DFT results

amorphous SiO2 surface bearing 4.1 OH groups per nm², reaction O-H* + O-Fe(C5H5)* → (O)2Fe* + CpH (later ligand exchange; following O-H* + FeCp2 → O-Fe(C5H5)* + CpH; the grafted Fe is bonded to one O and one OH of the surface), 1.45 nm² surface cell; r2SCAN+rVV10 (remark: may be largely strain; one patch of a glass that a learned potential made); length of the newly formed Fe-O bond in the product: 1.83 angstrom